BaAg4As2 in #166 was studied in r2SCAN, where its bulk modulus equals 64 GPa.
Sc8Te in #139 was studied in r2SCAN, where its bulk modulus equals 59 GPa.